## atomic H coadsorbed with 3.9 preadsorbed CN per nm² on Ru(0001), 1.02 nm² surface supercell
rev-vdW-DF2 results
nearest surface Ru distance from adsorbate H: 1.84 Å

## SiMe3(NEt2) adsorbed on bare RuO2(110), adsorbed as the whole molecule, 0.85 per square nanometre
r2SCAN+rVV10 results
remark: the slab's magnetism is unchecked; the slab's magnetism is probably much exaggerated; at best metastable, as a reacted form is lower in r2SCAN+rVV10
minimum H-Ru distance between adsorbate H and surface Ru: 1.99 Å
largest C-H bond length change upon adsorption: 0.072 Å
largest Si-C bond length change upon adsorption: 0.034 Å
largest C-N bond length change upon adsorption: -0.031 Å